Simulation summary

| Compound | Space group | Case | Functional | Remark | Result |
|---|---|---|---|---|---|
| FeO4Y2 | I4/mmm | at 4 gigapascals | DFT (r2SCAN) | doubtful: the k-mesh, or the interpolation on it, may be too coarse | density of states within about 0.2 eV of the Fermi level 0.241 states/eV per atom; spin polarisation near the Fermi level -49.69 %; largest spin moment on one atom 3.070 μB |
| Fe6InSi | R-3m | ferromagnetic | PBEsol+SOC | - | density of states within about 0.2 eV of the Fermi level 0.806 states/eV per atom; largest spin moment on one atom 2.426 μB; largest orbital moment on one atom, in size 0.049 μB |
| AlGa2NiRh2Ti3 | Amm2 | - | BEEF-vdW | - | density of states within about 0.2 eV of the Fermi level 0.449 states/eV per atom |
| HfMo2N2V | Amm2 | - | DFT (LDA) | - | density of states within about 0.2 eV of the Fermi level 0.698 states/eV per atom |
| Al2In4La3 | C2/m | - | DFT-PBEsol | - | density of states within about 0.2 eV of the Fermi level 0.480 states/eV per atom |
| ordered Hf0.2Zr0.8Zn | P4/mmm | +0.8% uniaxial strain parallel to [100] | r²SCAN+SOC | - | density of states within about 0.2 eV of the Fermi level 0.251 states/eV per atom |
| HfTa3N4 | C2/m | on the lattice of HfMo3N4 | vdW-DF-cx | - | density of states within about 0.2 eV of the Fermi level 0.306 states/eV per atom |
| Ag3GaSn4Sr2 | P-4m2 | - | DFT-PBEsol | doubtful | density of states within about 0.2 eV of the Fermi level 0.393 states/eV per atom |
| Ge2Nb2Si4W | C2/m | +3% uniaxial strain parallel to [001] | DFT (LDA) | - | density of states within about 0.2 eV of the Fermi level 0.283 states/eV per atom |
| CaRh2S6 | P-31m | - | DFT (LDA) | doubtful: the average over energy may be far from the value at the Fermi level itself, and can even change the other way | density of states within about 0.2 eV of the Fermi level 0.432 states/eV per atom |
| In4GaAs5 | R-3m | - | BLYP | doubtful | density of states within about 0.2 eV of the Fermi level 0.546 states/eV per atom |
| Cu2EuSi2 | I4/mmm | at 16 gigapascals | DFT-PBEsol | - | density of states within about 0.2 eV of the Fermi level 1.179 states/eV per atom; spin polarisation near the Fermi level 76.41 %; largest spin moment on one atom 6.344 μB |
| Ba3I2Si | Immm | - | r²SCAN+D3(BJ) | - | density of states within about 0.2 eV of the Fermi level 0.146 states/eV per atom |
| Cu2MnRh5 | I4/mmm | (100) in-plane biaxial strain of +0.8% | DFT (r2SCAN) | - | density of states within about 0.2 eV of the Fermi level 1.105 states/eV per atom; spin polarisation near the Fermi level 39.30 %; largest spin moment on one atom 3.733 μB; energy relative to the unstrained cell 1.301 meV/atom; mean in-plane stress, positive in tension 1.991 GPa |
| ordered SrAgP0.5Sb0.5 | P-6m2 | at 1 gigapascals | DFT (r2SCAN) | - | density of states within about 0.2 eV of the Fermi level 0.012 states/eV per atom |
| BMn2 | I4/mcm | +1.5% uniaxial strain parallel to [100] | DFT (r2SCAN) | - | density of states within about 0.2 eV of the Fermi level 0.777 states/eV per atom; energy relative to the unstrained cell 2.463 meV/atom; uniaxial stress, positive in tension 6.284 GPa |